Calculated properties

Formula, Space group, System, Theory, ⁶⁹Ga quadrupolar coupling constant C_Q [MHz], Spin-up minus spin-down electron count in the atom's Voronoi cell [electrons]
β-Ga2O3, C2/m, "magnesium–nitrogen complex (Mg_Ga–N_O), charge +3, spin 1/2, on the O site with 3 Ga at a mean 1.91 Å and the Ga site with 6 O at a mean 2.00 Å, about C1 symmetry, nucleus: Ga with 3 O at 1.78 to 1.81 Å and 1 N at 2.17 Å, 2.17 Å from the atom with the most spin", r²SCAN on HSE06 geometries, 69.0, 0.000
wurtzite GaN, -, "cadmium–indium complex (Cd_Ga–In_Ga), charge 0, spin 1/2, about Cs symmetry, nucleus: Ga with 4 N at 1.93 to 1.95 Å, 1.95 Å from the atom with the most spin, mean of 2 alike", PBEsol on HSE06 geometries, 10.1, 0.000